Calculated properties

Formula, Case, Method, Remark, Initial-state O 1s binding-energy shift (relative to its element's mean in the defect-free film) [eV], Initial-state O 1s binding-energy shift (relative to the same atom without the defect) [eV]
amorphous InGaZnO₄, "O atom (bonded to 1 In and 3 Zn; 2.59 Å from the defect) at an O vacancy (charge 0; the missing O was bonded to 2 In, 1 Ga and 1 Zn; nearest metals In at 2.1 Å, Zn at 2.2 Å, In at 2.3 Å, Ga at 2.4 Å and Zn at 3.3 Å)", r2SCAN, not checked against measurements; a learned potential made the glass; with the core hole its sign may differ, 0.41, 0.47